PBEsol gives hexagonal MnFeAs (101̄0) (P6̄2m) (film thickness 21.4 Å) a density of states within about 0.2 eV of the Fermi level of 0.540 states/eV per atom, a spin polarisation near the Fermi level of -48.33 % and a largest spin moment on one atom of 3.326 μB.
LDA predicts that tetragonal CrAl₄ (101) (I4/m) (film thickness 12.1 Å) has a density of states within about 0.2 eV of the Fermi level of 0.605 states/eV per atom, a spin polarisation near the Fermi level of 5.70 % and a largest spin moment on one atom of 1.639 μB.
PBEsol gives monoclinic Au₂SnBi₂ (010) (P2₁/m) (film thickness 8.6 Å) (remark: doubtful) a density of states within about 0.2 eV of the Fermi level of 0.379 states/eV per atom.
MS0 predicts that orthorhombic ruthenium diboride (110) (film thickness 4.9 Å) has a density of states within about 0.2 eV of the Fermi level of 0.357 states/eV per atom.
HSE06 predicts that tetragonal HfAuIn (I4/mmm) has a density of states within about 0.2 eV of the Fermi level of 0.210 states/eV per atom.
HISS gives the (10-11) surface of Pt2Sn3 (R-3c) (11.1 Å film) (remark: doubtful) a density of states within about 0.2 eV of the Fermi level of 0.398 states/eV per atom.
HSE06 predicts that monoclinic BaPt₂InSn (010) (P2₁/m) (film thickness 9.3 Å) has a density of states within about 0.2 eV of the Fermi level of 0.407 states/eV per atom.
PBEsol gives tetragonal Rh₄Ni₃Ge (100) (I4/mmm) (film thickness 9.5 Å) a density of states within about 0.2 eV of the Fermi level of 1.580 states/eV per atom, a spin polarisation near the Fermi level of -17.88 % and a largest spin moment on one atom of 0.568 μB.
r2SCAN predicts that tetragonal Nb₂VAu (110) (P4/mmm) (film thickness 9.1 Å) has a density of states within about 0.2 eV of the Fermi level of 0.928 states/eV per atom.
optB88-vdW predicts that monoclinic Pt₅Cu (100) (C2/m) (film thickness 11.6 Å) has a density of states within about 0.2 eV of the Fermi level of 1.305 states/eV per atom.
r2SCAN gives orthorhombic Ru₃Ga₂Al (100) (Cmmm) (film thickness 8.4 Å) a density of states within about 0.2 eV of the Fermi level of 0.949 states/eV per atom.
LDA predicts that tetragonal Hf₅Co₄Pd (P4/mmm) has a density of states within about 0.2 eV of the Fermi level of 1.059 states/eV per atom, a spin polarisation near the Fermi level of -5.59 % and a largest spin moment on one atom of 0.365 μB.
PBEsol predicts that orthorhombic FeIrCo₄ (110) (Pmmm) (film thickness 8.2 Å) (remark: not the ground state) has a density of states within about 0.2 eV of the Fermi level of 1.276 states/eV per atom, a spin polarisation near the Fermi level of -23.54 % and a largest spin moment on one atom of 2.740 μB.
LDA gives rhombohedral Sc₄RhAu₂Ag (112̄0) (R3̄m) (film thickness 11.8 Å) a density of states within about 0.2 eV of the Fermi level of 0.772 states/eV per atom.
HSEsol predicts that cubic YPtPdIn (110) (F4̄3m) (film thickness 9.5 Å) has a density of states within about 0.2 eV of the Fermi level of 0.414 states/eV per atom.
BEEF-vdW predicts that tetragonal Ni₆SbTe₂ (100) (I4mm) (film thickness 7.5 Å) has a density of states within about 0.2 eV of the Fermi level of 0.876 states/eV per atom.
LDA gives monoclinic Ni₃Cu₇ (100) (C2/m) (film thickness 12.4 Å) a density of states within about 0.2 eV of the Fermi level of 0.677 states/eV per atom.
PBEsol gives tetragonal ordered Hf₀.₇₅Zr₀.₂₅Fe (110) (P4/mmm) (film thickness 11.0 Å) a density of states within about 0.2 eV of the Fermi level of 0.937 states/eV per atom.
r2SCAN predicts that the (110) surface of Cr8Co (I4/mmm) (11.9 Å film) (remark: doubtful) has a density of states within about 0.2 eV of the Fermi level of 0.844 states/eV per atom, a spin polarisation near the Fermi level of 24.06 % and a largest spin moment on one atom of 2.638 μB.
HSE03+SOC gives YZrBi (I4/mmm) a density of states within about 0.2 eV of the Fermi level of 0.895 states/eV per atom.
HSE06 gives tetragonal Ba₂SnBi₂ (P4/mbm) (remark: doubtful) a density of states within about 0.2 eV of the Fermi level of 0.384 states/eV per atom.
HSE06 predicts that the (001) surface of Ti4Nb3 (I4/mmm) (11.1 Å film) has a density of states within about 0.2 eV of the Fermi level of 1.376 states/eV per atom.
BLYP gives tetragonal MgYPt₂ (P4/mmm) a density of states within about 0.2 eV of the Fermi level of 0.353 states/eV per atom.
PBEsol gives the (010) surface of NbCuSn (Pnma) (7.8 Å film) a density of states within about 0.2 eV of the Fermi level of 0.570 states/eV per atom.
HSE06 predicts that tetragonal VRu₃Si₂ (110) (P4/mmm) (film thickness 8.2 Å) has a density of states within about 0.2 eV of the Fermi level of 0.179 states/eV per atom and a spin polarisation near the Fermi level of -12.54 %.
HSE12 gives orthorhombic Ag₂CuZn₃ (010) (Cmmm) (film thickness 6.3 Å) a density of states within about 0.2 eV of the Fermi level of 0.337 states/eV per atom.
r2SCAN predicts that the (110) surface of WNi2 (Immm) (10.6 Å film) has a density of states within about 0.2 eV of the Fermi level of 0.684 states/eV per atom.
LDA (VWN) predicts that cubic TaSi (001) (P2₁3) (film thickness 10.0 Å) has a density of states within about 0.2 eV of the Fermi level of 0.466 states/eV per atom.
r2SCAN gives the (110) surface of PtGaAl4 (I41/amd) (10.5 Å film) a density of states within about 0.2 eV of the Fermi level of 0.325 states/eV per atom.
r2SCAN gives tetragonal Sc₂FeAl₄Ge₂ (101) (I4/mmm) (film thickness 7.8 Å) a density of states within about 0.2 eV of the Fermi level of 0.548 states/eV per atom.
r2SCAN+rVV10 gives hexagonal CrRh₃ (112̄0) (P6̄m2) (film thickness 6.6 Å) (remark: doubtful) a density of states within about 0.2 eV of the Fermi level of 1.270 states/eV per atom, a spin polarisation near the Fermi level of 38.92 % and a largest spin moment on one atom of 3.707 μB.
r2SCAN predicts that tetragonal Au₃Ag (100) (I4/mmm) (film thickness 4.1 Å) has a density of states within about 0.2 eV of the Fermi level of 0.291 states/eV per atom.